Q: What does r2SCAN give for tetragonal Zn2HgS2Te (I-4m2, no. 119)?
A: The hole mass (harmonic mean over directions) is 0.215 m_e.